Ag3K3SbAs (space group R3m), at 4.5 GPa by r2SCAN+SOC → atomic volume 25.7 Å³/atom
C8H5ClN4 (space group P-1), -0.5% biaxial strain in the (001) plane by r2SCAN+D3(BJ) → effective mass of electrons 1.89 mₑ